r2SCAN predicts that Ba₅Zr₂P₃ (barium zirconium phosphide) in P3m1 (remark: the magnetic order is undecided) has a largest atomic moment of 0.13 μB, a magnetisation of 0.06 T and a size of the spin polarisation at Fermi level of 18 %.
r2SCAN+rVV10 gives HfRuTaO7 in P21/c a largest atomic moment of 1.09 μB, a magnetisation of 0.00 T and a lead of parallel spins over the best other order of -199 meV per magnetic atom.
r2SCAN+rVV10 predicts that VMg₂Se₄F in C2/m (remark: the magnetic order is undecided) has a largest atomic moment of 1.93 μB, a magnetisation of 0.00 T, a size of the spin polarisation at Fermi level of 0.00 % and a lead of parallel spins over the best other order of -3 meV per magnetic atom.
r2SCAN+rVV10 predicts that VSbF8 in P-1 (remark: the magnetic order is undecided) has a largest atomic moment of 1.52 μB, a magnetisation of 0.17 T and a lead of parallel spins over the best other order of 0.0 meV per magnetic atom.
r2SCAN+rVV10 predicts that Fe₂SiO₃Se in P1̄ has a largest atomic moment of 3.45 μB, a magnetisation of 0.00 T and a lead of parallel spins over the best other order of -98 meV per magnetic atom.
r2SCAN predicts that La₂Co₃O₇ (lanthanum cobalt oxide) in P2₁ (remark: the magnetic order is undecided) has a largest atomic moment of 2.58 μB and a magnetisation of 0.00 T.
r2SCAN predicts that the Mn-Zn-Ga compound Mn₂ZnGa in P4/mmm has a largest atomic moment of 3.65 μB, a magnetisation of 0.00 T, a size of the spin polarisation at Fermi level of 0.00 % and a lead of parallel spins over the best other order of -36.3 meV per magnetic atom.
r2SCAN predicts that the Y-Cr compound YCr in Pm3̄m has a largest atomic moment of 4.21 μB, a magnetisation of 0.00 T, a size of the spin polarisation at Fermi level of 0.00 % and a lead of parallel spins over the best other order of -378 meV per magnetic atom.
r2SCAN predicts that Co₃Ni₆Pd₂H₅ (cobalt nickel palladium hydride) in P3̄m1 (remark: the magnetic order is undecided) has a largest atomic moment of 2.13 μB, a magnetisation of 0.64 T, a size of the spin polarisation at Fermi level of 57 % and a lead of parallel spins over the best other order of 1 meV per magnetic atom.
r2SCAN gives the Fe-Ni-Zn compound Fe₂Ni₃Zn in Cmmm a largest atomic moment of 3.10 μB, a magnetisation of 1.35 T, a size of the spin polarisation at Fermi level of 43 % and a lead of parallel spins over the best other order of 15 meV per magnetic atom.
r2SCAN gives Sc4Ni2In3Si in Amm2 (remark: the magnetic order is undecided) a largest atomic moment of 0.27 μB, a magnetisation of 0.00 T, a size of the spin polarisation at Fermi level of 0.00 % and a lead of parallel spins over the best other order of -1 meV per magnetic atom.
PBEsol gives Cr₂ThGeC in Cmcm a largest atomic moment of 0.78 μB, a magnetisation of 0.00 T, a size of the spin polarisation at Fermi level of 0.00 % and a lead of parallel spins over the best other order of -7 meV per magnetic atom.
r2SCAN+U gives CuFeNbO₆ (copper iron niobium oxide) in P4₂nm (remark: the magnetic order is undecided) a largest atomic moment of 3.84 μB, a magnetisation of 0.00 T, a size of the spin polarisation at Fermi level of 0.00 % and a lead of parallel spins over the best other order of -2 meV per magnetic atom.
r2SCAN+U gives Y2NiSiO6 in C2/m a largest atomic moment of 1.69 μB, a magnetisation of 0.00 T and a lead of parallel spins over the best other order of -2 meV per magnetic atom.
r2SCAN+rVV10 predicts that Zn9Be2Mn2As2Te10 in P-4m2 has a largest atomic moment of 4.00 μB, a magnetisation of 0.00 T and a lead of parallel spins over the best other order of -437 meV per magnetic atom.
r2SCAN predicts that Sr₃RuSb₃ (strontium ruthenium antimonide) in P6̄m2 has a largest atomic moment of 1.55 μB, a magnetisation of 0.00 T, a size of the spin polarisation at Fermi level of 0.00 % and a lead of parallel spins over the best other order of -45 meV per magnetic atom.
r2SCAN gives TlCu₃Ti₂S₅ (thallium copper titanium sulfide) in Cmcm a largest atomic moment of 0.77 μB, a magnetisation of 0.00 T and a lead of parallel spins over the best other order of -14 meV per magnetic atom.
r2SCAN predicts that Ni₂Mn₅VTi₂Zr₂ in Cm has a largest atomic moment of 3.22 μB, a magnetisation of 0.60 T and a size of the spin polarisation at Fermi level of 29 %.
r2SCAN+U predicts that HfTi2O5 in Cmc21 has a largest atomic moment of 0.70 μB, a magnetisation of 0.00 T and a lead of parallel spins over the best other order of -4 meV per magnetic atom.
r2SCAN predicts that the Sr-Cr-Ga compound SrCr₃Ga₅ in Pnma has a largest atomic moment of 3.44 μB, a magnetisation of 0.00 T and a size of the spin polarisation at Fermi level of 0.00 %.
r2SCAN gives the Ni-Pd compound Ni₂Pd₃ in I4/mmm a largest atomic moment of 1.04 μB, a magnetisation of 0.51 T, a size of the spin polarisation at Fermi level of 76 % and a lead of parallel spins over the best other order of 10 meV per magnetic atom.
r2SCAN+rVV10 gives SmBiMoO5 in P-1 (remark: 4f moments left out) a largest atomic moment of 0.10 μB, a magnetisation of 0.01 T, a size of the spin polarisation at Fermi level of 47 % and a lead of parallel spins over the best other order of 10 meV per magnetic atom.
r2SCAN predicts that NbFeSn4 in P4/nbm has a largest atomic moment of 2.65 μB, a magnetisation of 0.00 T, a size of the spin polarisation at Fermi level of 0.00 % and a lead of parallel spins over the best other order of -98.4 meV per magnetic atom.
r2SCAN+U predicts that SrLa2MnO6 in C2 has a largest atomic moment of 2.62 μB, a magnetisation of 0.00 T and a lead of parallel spins over the best other order of -3 meV per magnetic atom.
r2SCAN predicts that the V-Ni-Sn compound V₂NiSn₆ in I4/mcm has a largest atomic moment of 2.08 μB, a magnetisation of 0.00 T, a size of the spin polarisation at Fermi level of 0.00 % and a lead of parallel spins over the best other order of -194 meV per magnetic atom.
r2SCAN predicts that Li2V3AlC28S8 in R-3 (remark: the magnetic order is undecided) has a largest atomic moment of 1.24 μB, a magnetisation of 0.09 T, a size of the spin polarisation at Fermi level of 76 % and a lead of parallel spins over the best other order of 0.0 meV per magnetic atom.
r2SCAN predicts that Co₂AlGe (cobalt aluminum germanide) in Fm3̄m has a largest atomic moment of 0.80 μB, a magnetisation of 0.34 T, a size of the spin polarisation at Fermi level of 43 % and a lead of parallel spins over the best other order of 54 meV per magnetic atom.
r2SCAN predicts that Mn₂ZnC (manganese zinc carbide) in P6₃/mmc (remark: the magnetic order is undecided) has a largest atomic moment of 2.55 μB, a magnetisation of 0.00 T, a size of the spin polarisation at Fermi level of 0.00 % and a lead of parallel spins over the best other order of -3 meV per magnetic atom.
r2SCAN+U predicts that BaFeTaO₅ (barium iron tantalum oxide) in R3̄m has a largest atomic moment of 4.06 μB, a magnetisation of 0.00 T and a lead of parallel spins over the best other order of -31.8 meV per magnetic atom.
r2SCAN gives MnFeSi₅ (manganese iron silicide) in P2₁/m (remark: the magnetic order is undecided) a largest atomic moment of 1.16 μB, a magnetisation of 0.04 T, a size of the spin polarisation at Fermi level of 16 % and a lead of parallel spins over the best other order of -2 meV per magnetic atom.
r2SCAN+U gives CoBiSrSbO₆ in R3 a largest atomic moment of 2.62 μB, a magnetisation of 0.00 T and a lead of parallel spins over the best other order of -6.9 meV per magnetic atom.
r2SCAN predicts that GaBe₂Cu₂Co₂Mn in P4/mmm (remark: the magnetic order is undecided) has a largest atomic moment of 2.93 μB, a magnetisation of 0.00 T, a size of the spin polarisation at Fermi level of 0.00 % and a lead of parallel spins over the best other order of -2 meV per magnetic atom.